With CCSD(T)//ωB97X-D3(BJ), we obtain for the gas-phase dissociative ionization e⁻ + VO(OiPr) → VO + OiPr⁺ (rearranged) + 2 e⁻ (remark: not checked against measurements; some of this molecule's thresholds have a large triples correction) a thermochemical threshold energy at 0 K of 9.88 eV.
With PBE0-D3(BJ)/SMD//B3LYP-D4, we obtain for the cleavage of the Si–Si bond in the Si cluster model Si(OH)F2-SiH3 by aqueous OH⁻ (3 additional explicit water molecules, 1 M etchant, associative pathway, not the lowest path found) (remark: this method missed its lab check) a Gibbs energy barrier at 25 °C (largest rise from the reactants or any minimum reached first) of 50.1 kJ/mol.
With ωB97X-D3(BJ), we obtain for the gas-phase ligand exchange Pt(CH3)2(cod) + AlH3 → PtH(CH3)(cod) + AlH2(CH3) (cod: 1,5-cyclooctadiene) a transition-state entropy at 298 K and 1 bar (relative to the separated reactants, singlet path, step 1 of 2) of -167.0 J/(mol K) and a zero-point contribution to the transition-state enthalpy (relative to the separated reactants, singlet path, step 1 of 2) of 10.2 kJ/mol.
With rev-vdW-DF2, we obtain for the reaction Al(N(CH3)2)3Cl* → Al(N(CH3)2)2Cl* + N(CH3)2* on Al-terminated γ-TiAl(110) a Al-N distance in the transition state (breaking bond) of 2.90 Å, a magnitude of the transition state's imaginary frequency (rigid slab) of 78 cm-1, a net Bader charge on the adsorbate in the transition state of -1.60 e and a zero-point correction to the forward barrier of -0.06 eV.
With a collision-limit estimate on PBE0-D3(BJ) with Lindemann falloff, we obtain for the gas-phase reaction SiBr2(CH3)2 → SiBr(CH3)2 + Br (remark: not checked against measurements) a log10 of an upper bound on the rate constant in s⁻¹ (300 °C, in 100 Pa of N2) of -18.6.
With transition-state theory on rev-vdW-DF2//r²SCAN+rVV10, we obtain for tricarbonyl(1,3-cyclohexadiene)ruthenium adsorbed on a full inhibitor layer of pyridine (bound by pyridine → pyridine*; 2.5 per nm²), less one molecule per cell, on bare Ru(0001) slab (slab cell with a surface area of 1.57 nm²) (remark: not checked against measurements; with estimated vibrations) a Arrhenius activation energy of molecular desorption (250 °C) of 3.41 eV, a log10 of the rate constant of molecular desorption in s⁻¹ (150 °C) of -19.7, a log10 of the rate constant of molecular desorption in s⁻¹ (250 °C) of -11.9 and a log10 of the rate constant of molecular desorption in s⁻¹ (350 °C) of -6.7.
With PBEsol + defect scattering theory, we obtain for B incorporated on the Si sublattice (B_Si) in rhodium silicide (Pnma) (remark: not checked against measurements; only the initial slope, as a whole at.% may add far less) a residual resistivity in the dilute limit (averaged over directions) of 37.3 μΩ cm per at.%.
Calculations on one K atom on freestanding graphene containing a 55-77 Stone-Wales defect with rev-vdW-DF2 on r²SCAN+rVV10 geometries (remark: not checked against measurements) yield a barrier to pass through the sheet from where it lands of 11.80 eV.